DFT results

Task: estimate the r²SCAN+rVV10 result for the (010) surface of FePt5 [Cmmm].
Answer: specific surface energy 2.28 J m⁻²

Q: What does r²SCAN give for the (101) surface of YPt2Si [Pnma]?
A: The specific surface energy is 1.44 J m⁻².

Task: estimate the r²SCAN+rVV10 result for the (001) surface plane of Zn5In2Te8 (zinc indium telluride) [P2].
Answer: specific surface energy 0.48 J m⁻²

Task: estimate the r²SCAN result for the (111) surface plane of Hf5Co intermetallic [Cmcm] (spin polarization neglected) (remark: perhaps lowered by a distortion).
Answer: specific surface energy 2.04 J m⁻²

Task: estimate the r²SCAN+rVV10 result for the (120) surface of Tl4SI2 [Pbam].
Answer: specific surface energy 0.24 J m⁻²

Q: What does r²SCAN+rVV10 give for scandium oxysulphide (0001) [P63/mmc]?
A: The specific surface energy is 1.16 J m⁻².

Q: What does r²SCAN give for the (010) surface plane of V5B6 (vanadium boride) [Cmmm]?
A: The specific surface energy is 3.94 J m⁻².

Task: estimate the r²SCAN+rVV10 result for the (10-2) surface of Sb3Se4 [C2/m].
Answer: specific surface energy 0.21 J m⁻²

Q: What does r²SCAN+rVV10 give for difluorophosphoric anhydride (102) [Cmcm]?
A: The specific surface energy is 0.09 J m⁻².

Q: What does r²SCAN+D4 give for trichlorotriazine (20-1) [C2/c]?
A: The specific surface energy is 0.14 J m⁻².

Q: What does r²SCAN give for the (331) surface of AuGa2 [Fm-3m]?
A: The specific surface energy is 0.78 J m⁻².

Q: What does r²SCAN give for the (131) surface plane of Mn3Fe5 intermetallic [Cmmm]?
A: The specific surface energy is 2.32 J m⁻².

Q: What does r²SCAN give for the (11-20) surface plane of Th2TcAl3 intermetallic [P63/mmc]?
A: The specific surface energy is 1.51 J m⁻².

Q: What does r²SCAN give for the (011) surface of α-CsSb [P212121]?
A: The specific surface energy is 0.14 J m⁻².

Q: What does r²SCAN+U give for ordered Hf0.25Ti0.75O2 (011) [P2/c]?
A: The specific surface energy is 1.08 J m⁻².

Task: estimate the r²SCAN result for the (02-21) surface plane of Zr2MnFe3 intermetallic [R-3m].
Answer: specific surface energy 2.32 J m⁻²